Simulation summary

Calculations on Ag2Te2S in C2/m (+3% uniaxial strain along [010]) with DFT (r2SCAN) yield a lattice constant a of 17.01 Å, a lattice constant b of 4.455 Å, a lattice constant c of 7.250 Å, a density of 6.080 g/cm³, a mean distance to the nearest neighbour of 2.571 Å and a shortest distance from S to its first shell of neighbours of 2.425 Å.
With DFT (r2SCAN), we obtain for In3Ga4P6As in R3m (+3% biaxial strain in the (0001) plane) a volume of 24 Å³/atom.